GaSb (F-43m) with Be on 3.12% of the Ga sites (5.5×10²⁰ cm⁻³), periodic array of neutral dopants, at the undoped r2SCAN+rVV10 lattice, no spin-orbit coupling
functional: LAK on r2SCAN geometries
remark: not checked against measurements
ΔEV on doping (host-core aligned): 0.046 eV
unfolded spectral weight of the valence band maximum: 99 %
Be contribution to the valence band maximum: 0.5 %
CBM shift upon doping, with host-core alignment: 0.071 eV
Bloch character retained by the conduction band edge: 98 %
fraction of the conduction band edge state on beryllium: 0.4 %

the reaction SiBr3CH3* → SiBr3* + CH3* on Si-terminated HfSi(210) (axes b < c < a)
functional: rev-vdW-DF2
remark: not checked against measurements
reaction energy with each species adsorbed separately: -0.89 eV

isolated slab with 6 metal-atom layers built from bulk P21/c HfO2 in the (111) orientation, bare, 1 Ti substituting Hf per 49 Å² of cell area, dopants in the subsurface cation layer
functional: r2SCAN+rVV10
remark: not checked against measurements; the k-mesh can miss a band edge
vacuum level on the side nearer the dopants minus the valence band edge energy: 7.18 eV
ionisation potential of the surface furthest from the dopants: 7.05 eV
electron affinity Eea of the film face nearer the dopant atoms: 3.95 eV
depth of the conduction band minimum below the vacuum level of the far face: 3.82 eV
calculated Eg (counting any surface states): 3.24 eV

ferroelectric Pca2_1 ZrO2(111) film sandwiched between Ru(0001) electrodes under short-circuit conditions, 6 cation planes thick, hcp Ru strained to fit the film, abrupt single-domain model, polarization counted from cubic fluorite, with 1/2 O added for each outermost cation at its top interface, at the bottom electrode
functional: PBEsol on r2SCAN+rVV10 geometries
remark: the same calculation in r2SCAN+rVV10 missed its lab check; includes any change in the interface's bonding
n-type Schottky barrier for P away from the electrode relative to P toward it: -0.19 eV

Ni diffusion along the coincidence-site-lattice interface between Rh(111) and Al-terminated α-Al2O3(0001), coincidence-site match of 3:1 surface cells, θ = 30°, Al2O3 strain -2.2%, -2.2%
functional: RPBE
remark: the same calculation in r2SCAN missed its lab check; an idealized interface; the cell's two interfaces act on each other across the thin layer
energy of substitutional Ni above the most favourable Ni configuration there: 0.00 eV
ΔE(Ni_Rh–V_Rh) vs. the lowest-energy Ni configuration there: 0.84 eV
relative energy of the Ni interstitial or interstitialcy, referenced to the most stable Ni state there: 1.29 eV

reaction Sc(acac)3* → Sc(CH3C(O)CHC(CH2)O)(acac)2* + H* on Al/Sc-terminated Al3Sc(111) precovered with 4.9 CH3 per nm², 2.03 nm² cell, acac: acetylacetonate
functional: harmonic transition-state theory on optB88-vdW//rev-vdW-DF2
remark: the same calculation in rev-vdW-DF2 missed its lab check on clean surfaces' barriers; may be too fast, as any rise to the separated fragments isn't counted
200 °C forward rate constant, log10(k/s⁻¹): 2.8
300 °C forward rate constant, log10(k/s⁻¹): 4.7
400 °C forward rate constant, log10(k/s⁻¹): 6.0

tantalum hemicarbide (space group P-3m1, no. 164), vacancy-mediated migration of beryllium, Ta sublattice, paired with V_Ta, rich limits at the elemental references or the onset of spontaneous vacancy formation, other compounds not considered
functional: RPBE on r2SCAN geometries
remark: the same calculation in r2SCAN missed its lab check; diffusion in real samples may be far faster
diffusion activation energy at the equilibrium vacancy concentration under Ta-rich conditions: 7.39 eV
diffusion activation energy at the equilibrium vacancy concentration under C-rich conditions: 6.40 eV

Pr-doped tetragonal (P42/nmc) ZrO2 with Pr on 12.5% of cation sites and compensating vacancies on 3.12% of O sites, σ = 0, single SQS configuration, Zr28Pr4O62
functional: r2SCAN+rVV10
remark: not checked against measurements
tr(ε∞)/3: 5.00